At the RPBE on r2SCAN geometries level, potassium at a substitutional site (KCu) in copper in Fm-3m (remark: not checked against measurements) shows a solution energy of K relative to bulk K of 3.95 eV. According to r²SCAN, Cl bound to the Ti vacancy in titanium diboride in P6/mmm (Cl next to 6 B and 2 Ti, including the vacancy's formation, Cl taken from Cl2 gas, removed Ti referred to the pure element) (remark: not checked against measurements) has a solution energy E_sol excluding zero-point energy of 10.46 eV and a heat of solution with zero-point correction of 10.50 eV. According to r²SCAN, F bound to the Hf vacancy in hafnium diboride in P6/mmm (F next to 6 B and 2 Hf, including the vacancy's formation, F taken from HF with release of H2, removed Hf referred to the pure element) (remark: not checked against measurements) has a solution energy E_sol excluding zero-point energy of 7.56 eV and a heat of solution with zero-point correction of 7.50 eV. At the RPBE on r2SCAN geometries level, a magnesium dopant on a vanadium site (Mg_V) in divanadium nitride in P-31m (rich limits set by the pure elements or spontaneous vacancies, ignoring other compounds) (remark: not checked against measurements) shows a defect formation energy of dissolved Mg, V-rich chemical potentials, bulk Mg reference of 1.60 eV and a defect formation energy of dissolved Mg, N-rich chemical potentials, bulk Mg reference of 0.32 eV. According to rev-vdW-DF2 on r2SCAN+rVV10 geometries, one Cl2 molecule in amorphous GeSe2 (at one cell's lowest site, centred 2.97 Å from the nearest atom of the undisturbed glass, closest contact Cl to Se 2.90 Å) (remark: not checked against measurements; a learned potential made the glass; for the intact gas, which may also react with the glass) has an insertion energy (from the gas phase, negative when bound) of -0.41 eV. According to PBEsol on r2SCAN geometries, a germanium dopant on a niobium site (GeNb) in niobium subnitride in P-31m (rich limits set by the pure elements or spontaneous vacancies, ignoring other compounds) (remark: not checked against measurements) has a defect formation energy of dissolved Ge, Nb-rich chemical potentials, bulk Ge reference of 2.86 eV and a defect formation energy of dissolved Ge, N-rich chemical potentials, bulk Ge reference of 1.25 eV. According to PBEsol on r2SCAN geometries, an added Ru atom in a-Y2O3 (charge +2, Fermi level at mid-gap, mean over cells' lowest sites) (remark: not checked against measurements; a learned potential made the glass; the glass settled further in some cells) has a solution energy relative to bulk Ru of 2.61 eV and an E_sol (ref. free Ru atom) of -5.16 eV. According to PBEsol on r2SCAN geometries, Mg on Pd's site in Pd2Si in P-62m (the lowest of the inequivalent sites, rich limits set by the pure elements or spontaneous vacancies, ignoring other compounds) (remark: not checked against measurements) has a defect formation energy of dissolved Mg, Pd-rich chemical potentials, bulk Mg reference of 0.10 eV and a defect formation energy of dissolved Mg, Si-rich chemical potentials, bulk Mg reference of -1.05 eV. According to r²SCAN, an added Au atom in a-Si3N4 (charge 0, mean over cells' lowest sites) (remark: not checked against measurements; a learned potential made the glass; the guest binds to a flaw of the glass in some cells) has a solution energy relative to bulk Au of 2.35 eV and an E_sol (ref. free Au atom) of -1.08 eV. According to PBEsol on r2SCAN geometries, Ga on Rh's site in RhAl in Pm-3m (remark: not checked against measurements) has a solution energy of Ga relative to bulk Ga and bulk Rh of 3.13 eV. According to r2SCAN+rVV10 on rescaled r2SCAN geometries, an interstitial fluorine atom (F_i) in Ti2CN in I41/amd (most stable site, F takes a site of N and pushes that atom out, F next to 6 Ti and 2 C and 1 N, one N atom moved from its own site to a site of C, host C displaced off the lattice sites, F taken from F2 gas) (remark: not checked against measurements; the lowest interstitial has a host atom off its site, which may take a high barrier to reach; in the undisturbed crystal it would dissolve less, bind to vacancies much more strongly and perhaps move faster) has a solution energy E_sol excluding zero-point energy of 1.07 eV and a ΔE_sol (with r2SCAN ZPE correction) of 1.10 eV. At the DD-PBE0 on r2SCAN geometries level, Sn_i in a-C:H with 36 at.% H (charge +1, Fermi level at mid-gap, mean over cells' lowest sites) (remark: not checked against measurements; the glass is a bond-switching model; charge or spin leaves the guest in some cells) shows an E_sol (ref. free Sn atom) of -0.08 eV. At the r2SCAN on r2SCAN+rVV10 geometries level, one He atom in vitreous Hf2Si2O5N2 (at one cell's lowest site, centred 2.69 Å from the nearest atom of the undisturbed glass, closest contact He to O 2.70 Å) (remark: not checked against measurements; a learned potential made the glass) shows an insertion energy (from the gas phase, negative when bound) of 0.04 eV. At the PBEsol on r2SCAN geometries level, an added Na atom in a-Ta2N (relaxed from the largest voids, mean over sites) (remark: not checked against measurements; a learned potential made the glass; the glass settled further at some sites; an estimate, as the glass settled further at some sites) shows a solution energy relative to bulk Na of 1.80 eV. According to PBEsol on r2SCAN geometries, an added Mo atom in a-GeSe (charge +3, Fermi level at mid-gap, mean over cells' lowest sites) (remark: not checked against measurements; a learned potential made the glass) has a solution energy relative to bulk Mo of 1.11 eV and an E_sol (ref. free Mo atom) of -6.01 eV. At the r²SCAN level, interstitial Ta in RuSi in Pm-3m (remark: not checked against measurements; it pushes an atom of Si off its site) shows a solution energy of Ta relative to bulk Ta of 7.04 eV.